DFT results

Compound; System; Functional; Result
gaseous MgBr(NH2); name: amidobromomagnesium; ωB97X-D3(BJ); "distance between Mg and Br 2.326 Å; distance between Mg and N 1.878 Å; Br–Mg–N valence angle 180 deg"
gaseous MgBr2; -; PBE0-D3(BJ); "d_Mg-Br (central atom-ligand bond) 2.314 Å; intrinsic atomic orbital partial charge on the central magnesium 1.53 e; Bader charge of the central Mg atom 1.66 e"